Simulation summary

hexagonal Cu3Li2S3 (space group P-6m2) by r2SCAN -> magnetic moment 0.00 μB per atom